DFT results

1. MgCl2(10-14) facet, reaction Mg(N2H4)* + N2H4(g) → Mg(N2H4)2* at a top Mg atom (originally bonded to 5 Cl), cell area 1.56 nm²: r²SCAN+rVV10 (remark: not checked against measurements) ligand uptake energy (negative = exothermic) -1.60 eV
2. an isolated pair of neutral Rb and Bi atoms, lowest electronic state found, head-on collision, by centre-of-mass energy: scalar-relativistic Hartree-Fock (remark: not checked against measurements; lacks spin-orbit coupling, which matters here) r_min at 1 eV 2.799 Å, r_min at 3 eV 2.462 Å, r_min at 10 eV 1.998 Å, r_min at 30 eV 1.638 Å, r_min at 100 eV 1.282 Å
3. a-InGaZnO4 obtained at a quenching rate of 270 K ps⁻¹, O atom (of a hydroxyl; neighbours Ga at 1.92 Å (which has 4 O), Ga at 2.12 Å (5 O), Zn at 2.28 Å (5 O); H at 1.014 Å; 1.01 Å from the defect) at interstitial H (charge -1; as a hydroxyl; nearest metals Ga at 2.5 Å, Ga at 2.6 Å, Zn at 2.6 Å, In at 2.7 Å and Ga at 2.8 Å): LAK on r²SCAN geometries (remark: such values missed their lab check; a learned potential made the glass; it may ionize in a larger cell; metals trap two of the electrons, and in HSE06 such forms are almost never as stable as charge +1; includes a lasting rearrangement of the glass; the sign means little, as η is near 1) C_Q(¹⁷O) 3.96 MHz, electric field gradient asymmetry parameter 0.95
4. breakdown of SiF3CH3 already adsorbed on iridium (111) into CH3* and SiF3*: RPBE//rev-vdW-DF2 (remark: a much lower path may exist; DFT didn't follow the whole path; the reactant is unbound in this method, so this means little) energy barrier for the surface reaction from the adsorbed initial state 1.71 eV
5. inward hopping of C at the Pd (111) facet, C coverage 1.7 atoms/nm², from the most stable surface site to the most stable subsurface site up to 2.15 Å deep: RPBE + harmonic transition-state theory on rescaled rev-vdW-DF2 geometries and vibrations log₁₀ rate constant (s⁻¹) at 200 °C 10.9, log₁₀ rate constant (s⁻¹) at 300 °C 11.2, log₁₀ rate constant (s⁻¹) at 400 °C 11.5
6. dissociation of adsorbed Al(N(CH3)2)(C2H5) into adsorbed Al(N(CH3)2) and C2H5 on Al-terminated Al3Ti(110): harmonic transition-state theory on r²SCAN+rVV10//rev-vdW-DF2 (remark: the same calculation in rev-vdW-DF2 missed its lab check on barriers) 200 °C forward rate constant, log10(k/s⁻¹) 2.7, 300 °C forward rate constant, log10(k/s⁻¹) 4.7, 400 °C forward rate constant, log10(k/s⁻¹) 6.1
7. a-In-Ga-O (In:Ga = 3:1) containing an O_i defect, site with a peroxide configuration at q = 0, O–Ga and O–In bonds of 1.95 and 2.22 Å on one O and 1.93 and 2.33 Å on the other, respectively: HSE06 (relaxed in HSE06) (remark: a learned potential made the glass; not checked against measurements, and a related check on crystals missed; the RPA puts such levels lower in energy; one site in one model) transition level (0/2-) below Ec 0.50 eV
8. h-boron nitride (P63/mmc), chromium interstitial: r²SCAN+rVV10 with HSE06 band edges (remark: a lower state may be missing; less sure for a partly filled d or f shell; the host's gap may be too narrow) donor level (+/0) above Ev 3.61 eV, donor level (+/0) below Ec 1.90 eV, acceptor level (0/-) above Ev 5.26 eV, acceptor level (0/-) below Ec 0.25 eV
9. orthorhombic Pca2₁ HfO2, εxx = εyy = 0% referred to the polar phase's (111) plane, this phase's own lowest-energy orientation: r²SCAN (remark: not checked against measurements) ΔE relative to the polar Pca2_1 film 0.0 meV per formula unit
10. HfZrO4 (Pc), vacancy of O next to a vacancy of O, an ordered alloy, in its lowest form at each charge: HSE (remark: the pair may not be bound; its two charges lie on unlike sites or axes; not checked against measurements) transition level (4+/2+) above Ev 3.71 eV
11. niobium phosphide (I41md), free-standing 0.42 nm diameter [110] nanowire, Nb2P2 per period, 4 atoms in total: PBEsol on rescaled r²SCAN geometries (remark: this method missed its lab check on elements' work functions; the relaxation wasn't fully converged) work function 4.45 eV
12. amorphous In-Zn mixed oxide with a molar In-to-Zn ratio of 2:1, In atom (bonded to 5 O; 2.52 Å from the defect) at interstitial H (charge -1; as a hydroxyl; nearest metals In at 2.3 Å, Zn at 2.3 Å, In at 2.4 Å, In at 2.5 Å and In at 2.9 Å): r²SCAN (remark: such values missed their lab check, which had only other elements; a learned potential made the glass; it may ionize in a larger cell; metals trap two of the electrons, and in HSE06 such forms are almost never as stable as charge +1; includes a lasting rearrangement of the glass) C_Q(¹¹⁵In) -202 MHz, electric field gradient asymmetry parameter 0.47